{"formula": "amorphous phase of InGaZnO4 (3 K/ps quench)", "case": "In atom (with a share of the trapped electrons; neighbours O at 2.19, 2.24, 2.29 and 2.33 Å; H at 1.96 Å; nearest metal In at 2.93 Å; 1.81 Å from the defect) at an O vacancy holding one H (charge -1; as H on metal; the missing O was bonded to 2 In and 1 Zn; nearest metals In at 1.8 Å, In at 1.8 Å, Zn at 2.0 Å, Ga at 3.0 Å and Ga at 3.4 Å)", "xc": "r²SCAN", "remark": "such values missed their lab check, which had only other elements; a learned potential made the glass; metals trap two of the electrons, and in HSE06 such forms are almost never as stable as charge +1", "¹¹⁵In NQCC (C_Q) [MHz]": 137, "EFG tensor asymmetry": 0.37}